First-principles data

Compound	Space group	Method	Electron effective mass [mₑ]
SrMg2Si2O7	Imm2	AK13	0.53
Zn₃BiClI₂	Pm	LMBJ	0.22